Calculated properties

one Pb adatom on Si(111):H (one H on each surface Si) was studied in HSE06//r²SCAN+rVV10 (remark: the same calculation in r2SCAN+rVV10 missed its lab check on barriers; it has partly or wholly broken a bond of the surface; assumes that the spin changes freely along the path), where its surface migration energy by the hopping mechanism, easiest direction equals 0.710 eV. Within r²SCAN+rVV10, a Si atom (bonded to N and 3 C) of intact adsorbed SiMe3(NMe2) on bare m-HfO2(001) surface (0.95 nm⁻² coverage) (remark: the surface is metastable, as it has a lower form; a bond of the surface opens) is found to have a r(Si-N) of 1.84 Å, a minimum Si–C bond length of 1.86 Å, a d_max(Si–C) of 1.88 Å and a height h above the top non-H atom of the adsorbate-free slab of 2.5 Å. Within r²SCAN+rVV10, the band of the antisymmetric C-H stretch of CH3 bonded to N (the higher in wavenumber of 2 such; 6 modes per cell) at the reacting site after the step B-O-H* + Hf(NMe2)4 → B-O-Hf(NMe2)3* + HNMe2 (earlier: BCl3 binds at O-H and loses Cl as HCl, then H2O replaces the grafted group's Cl with OH, releasing HCl (twice)) on SiO2(101) (α-cristobalite, 4.9 single silanols/nm²) (slab model with a cell area of 1.6 nm²) (remark: such values missed their lab check in r2SCAN+rVV10; the product may have lower forms) is found to have an intensity-weighted harmonic frequency ΣI_iω_i/ΣI_i of 3053 cm^-1, a Morse estimate of the anharmonic vibrational wave number of 2923 cm^-1 and a harmonic wavenumber with deuterium substituted for hydrogen of 2258 cm^-1. Within r²SCAN, an O atom (bonded to 3 In and 1 Zn; 3.08 Å from the defect) at an O vacancy (charge +2; the missing O was bonded to 2 In, 1 Ga and 1 Zn; nearest metals In at 2.4 Å, In at 2.5 Å, Ga at 2.6 Å, Zn at 2.9 Å and Zn at 3.0 Å) in amorphous InGaZnO_x (In/Ga/Zn molar ratio 3/2/1) (remark: not checked against measurements; a learned potential made the glass; without the cell's charged background, about 0.2 eV higher per unit of positive charge; with the core hole its sign may differ) is found to have an initial-state O 1s core-level binding energy shift relative to the O average in the defect-free film of 0.07 eV and a defect-induced initial-state shift in the O 1s binding energy of the same atom of -0.03 eV. Within r²SCAN, B on N's site next to C on N's site in h-BN (P63/mmc) (at the measured lattice, charge -1) (remark: such values missed their lab check, which had only other elements) is found to have a B 1s XPS binding energy shift from the pristine host (initial-state approximation, one atom 1.0 Å away from the defect center) of -3.14 eV, a B 1s XPS binding energy shift from the pristine host (initial-state approximation, one atom 1.2 Å away from the defect center) of -4.52 eV, a B 1s XPS binding energy shift from the pristine host (initial-state approximation, one atom 1.9 Å away from the defect center) of -2.03 eV, a B 1s XPS binding energy shift from the pristine host (initial-state approximation, one atom 2.0 Å away from the defect center) of -2.84 eV, a B 1s XPS binding energy shift from the pristine host (initial-state approximation, one atom 2.6 Å away from the defect center) of -1.85 eV and a B 1s XPS binding energy shift from the pristine host (initial-state approximation, one atom 2.7 Å away from the defect center) of -2.02 eV. An O atom (bonded to 1 In, 1 Ga and 1 Zn; 3.82 Å from the defect) at an O vacancy (charge +2; the missing O was bonded to 1 In and 2 Ga; nearest metals Ga at 2.0 Å, In at 2.6 Å, Zn at 2.8 Å, Ga at 2.8 Å and Ga at 3.2 Å) in InGaZnO4 (amorphous, low density, 5.24 g/cm³) was studied in LAK on r²SCAN geometries (remark: such values missed their lab check; a learned potential made the glass; includes a lasting rearrangement of the glass), where its ¹⁷O quadrupolar coupling constant C_Q equals 4.64 MHz. A surface O atom (bonded to H and 2 Al, and to Hf of the adsorbate; donating an H bond to O; 1.2 Å below the adsorbate-free surface's top heavy atom) beside intact adsorbed Hf(NEtMe)4 on non-crystalline Al2O3 carrying 7.2 OH per nm² of surface (0.45 nm⁻² coverage) was studied in HSE06 ΔSCF on r²SCAN+rVV10 geometries (remark: its lab check passed, but had no case like this; one small patch, and a learned potential made the glass; the surface is metastable, as it has a lower form; at best metastable, as a reacted form is lower), where its O 1s binding energy (referenced to the vacuum level of the adsorbate-free surface, calibrated to one measured line) equals 537.15 eV and its ΔBE(O 1s) vs. the substrate peak equals 1.16 eV. Within r²SCAN+rVV10, the reaction CH2* → CH* + H* (decomposition of an adsorbed fragment; the group's H moves to a surface Ge atom that is bonded to its site) bridging neighbouring atoms of two dimers in one row (Si and Si) on otherwise clean Si0.5Ge0.5(001)-(2×1) coherently strained to Si (−2.0% strain) (2.36 nm² simulation cell) (remark: this method missed its lab check on barriers; a state with two lone dangling bonds may have a lower, spin-polarized form; one random arrangement of the alloy; other bonds change too; the path was followed in a higher electronic state) is found to have a forward reaction barrier, E_a,fwd of 2.27 eV. Within harmonic transition-state theory on RPBE//rev-vdW-DF2, the O2* → 2O* step on Ir(211) precovered with hexafluoroacetylacetonate (hfac) at 1.6 per nm² (1.82 nm² cell, hfac: hexafluoroacetylacetonate) is found to have a log10 of the forward rate coefficient in s⁻¹ at 200 °C of 13.0, a log10 of the forward rate coefficient in s⁻¹ at 300 °C of 13.0, a log10 of the forward rate coefficient in s⁻¹ at 400 °C of 13.0 and a log10 of the reverse rate constant in s⁻¹ at 300 °C, per site at unit coverages of -5.0. Within ωB97M-V//ωB97X-D3(BJ), the gas-phase abstraction Rh(EtCp)(cod) + H → Rh(cyclo[C(CH2CH2)CHCHCHCH])(cod) + H2 (cod: 1,5-cyclooctadiene) is found to have a κ_Eckart (highest TS, 100 °C) of 3.7, a κ_Eckart (highest TS, 200 °C) of 2.2, a κ_Eckart (highest TS, 300 °C) of 1.7 and a κ_Eckart (highest TS, 400 °C) of 1.5. Within HSE06 on r²SCAN geometries, an O atom (bonded to 1 In, 1 Ga and 1 Zn; 3.32 Å from the defect) at interstitial H (charge -1; as H on metal; nearest metals Zn at 1.6 Å, In at 2.6 Å, Zn at 2.7 Å, Ga at 3.1 Å and Zn at 3.1 Å) in amorphous In-Ga-Zn oxide (In:Ga:Zn = 5:1:6) (remark: such values missed their lab check; a learned potential made the glass; usually not the lowest form at this charge; includes a lasting rearrangement of the glass) is found to have a ¹⁷O quadrupolar coupling constant C_Q of 5.15 MHz. Within harmonic transition-state theory on rev-vdW-DF2, HCOOH(ads) → CHOH(ads) + O(ads) on Mo(110) at a (CH3)3CN precoverage of 2.9 nm⁻² (periodic surface cell of 1.75 square nanometres) (remark: this method missed its lab check on clean surfaces' barriers; any barrier to entering the layer is left out) is found to have a base-10 logarithm of the reaction probability per incident gas molecule at 300 °C, if not blocked by the layer of 0.0. A substitutional Ni impurity at the Sn site (Ni_Sn) in ordered inverse spinel SnZn2O4 (P4122) was studied in HSE06 (remark: the carriers may be the host's own; a charge may not be stable; this method missed its lab check), where its max. stable charge state q equals 2 e. Within HSE06, S-substituted polar orthorhombic HfO2 (Pca2_1) with S on 6.25% of the anion sites (unstressed Hf32O60S4 supercell, single-domain, long axis labelled 1, positive 3 along the polarization relative to the fluorite parent phase) (remark: not checked against measurements) is found to have a stiffness tensor element c11 of 357 GPa, a stiffness tensor element c22 of 358 GPa, a stiffness tensor element c33 of 350 GPa, a stiffness tensor element c23 of 126 GPa, a stiffness tensor element c13 of 101 GPa and a stiffness tensor element c12 of 157 GPa. Within PW6B95-D3(BJ)//ωB97X-D3(BJ), the gas-phase conversion of MoCl3I to MoCl2I2 via protonolysis by HI with release of HCl (remark: the same calculation in ωB97M-V missed its lab check on activation energies; part of the path wasn't followed, so the barrier may be higher) is found to have an enthalpy barrier at 298 K with respect to the free reactants on the triplet potential energy surface of 39.8 kJ/mol. Interstitial B (B_i) in α-GaN (q = +1, defect density 1×10²⁰ cm⁻³, without phonon-carrier scattering, orientational average) was studied in HSE06 (partly with r²SCAN force constants) + T-matrix and Boltzmann transport (remark: the same calculation in r2SCAN missed its lab check on dopants that give free carriers; the defect's scattering is probably a little low), where its phonon thermal conductivity at 300 K with mean free paths limited to 20 nm by boundary scattering equals 16.0 W m⁻¹ K⁻¹, its phonon thermal conductivity at 300 K with mean free paths limited to 100 nm by boundary scattering equals 34.8 W m⁻¹ K⁻¹ and its phonon thermal conductivity at 300 K with mean free paths limited to 1000 nm by boundary scattering equals 67.7 W m⁻¹ K⁻¹.